DFT results

According to r²SCAN+rVV10, initially bare Ge(100), with buckled dimers (p(2×2)), after adsorbing 3.1 HF per nm² (1.28 nm² cell) has an average Bader charge on added F atoms coordinated to 1 Ge of -0.71 e and a mean F-Ge bond length for added F bonded to 1 Ge of 1.752 Å. At the r²SCAN+rVV10 level, a rutile-type SnO2(110) slab with 3.1 HCl per nm² adsorbed on its originally bare surface (lateral cell area of 1.29 nm²) (remark: sensitive to the slab's thickness) shows an average Bader charge on added Cl atoms coordinated to 1 Sn of -0.61 e and a mean Cl-Sn bond length for added Cl bonded to 1 Sn of 2.397 Å. According to r²SCAN+rVV10, HCl/m-ZrO2(-111) at a coverage of 0.8 HCl per nm², starting from the clean surface (lateral cell area of 1.33 nm²) has an average Bader charge on added H atoms coordinated to 1 O of 0.60 e and a mean H-O bond length for added H bonded to 1 O of 0.965 Å. At the r²SCAN+rVV10 level, originally adsorbate-free amorphous HfO2 following an uptake of 10.0 HBr per nm² (lateral cell area of 1.20 nm²) (remark: a rebuilt layer, which a real surface needn't reach; one patch of a glass that a learned potential made) shows an average Bader charge on added Br atoms coordinated to 1 Hf of -0.61 e and a mean Br-Hf bond length for added Br bonded to 1 Hf of 2.578 Å.